formula  case  method  remark  result
non-crystalline In–Ga–Zn oxide with [In]:[Ga]:[Zn] = 4:1:1  mean spectrum of 8 random O atoms, defect-free, melt-quenched sample 4, broadened by 1 eV, energy scale aligned to the experimental peak of ZnO  r2SCAN with half a core hole  such values missed their lab check; a learned potential made the glass  onset of the O K-edge absorption (where the cross-section reaches 0.25 Mb) 531.72 eV; centroid of the O K-edge absorption (over 528 to 548 eV) 538.53 eV; peak energy of the O K-edge absorption (1st of 2 peaks) 534.1 eV; peak energy of the O K-edge absorption (2nd of 2 peaks) 538.1 eV
amorphous InGaZnO4 of low density (5.24 g/cm³)  O atom (neighbours Zn at 1.89 Å (which has 4 O), In at 2.02 Å (5 O), In at 2.09 Å (5 O)), defect-free, quenched sample 3, 1 eV broadening, energy scale calibrated to ZnO's measured peak  LAK with a full core hole on r2SCAN geometries  such values missed their lab check; a learned potential made the glass  onset of the O K-edge absorption (where the cross-section reaches 0.25 Mb) 531.13 eV; centroid of the O K-edge absorption (over 528 to 548 eV) 538.41 eV; peak energy of the O K-edge absorption (1st of 4 peaks) 533.1 eV; peak energy of the O K-edge absorption (2nd of 4 peaks) 537.1 eV; peak energy of the O K-edge absorption (3rd of 4 peaks) 542.1 eV; peak energy of the O K-edge absorption (4th of 4 peaks) 546.8 eV